First-principles data

| Crystal | System | Theory | Remark | Result |
|---|---|---|---|---|
| La-doped wurtzite AlN with La on 33.3% of cation sites | unstressed single-domain crystal, disorder represented by a single Al32La16N48 quasirandom cell | GGA-PBEsol | the same calculation in r2SCAN+rVV10 missed its lab check | d33 12.1 pm/V; d31 -7.1 pm/V; d15 -21.5 pm/V; thin-film piezoelectric coefficient d33,f along c, substrate-clamped 5.76 pm/V |
| single Sr atom on free-standing pristine h-BN monolayer | adsorbed state, 72-atom supercell of the sheet | r²SCAN+rVV10 | - | E_HOMO vs. vacuum level on the side with the atom -3.45 eV; LUMO energy relative to the vacuum level on the atom's side -1.44 eV |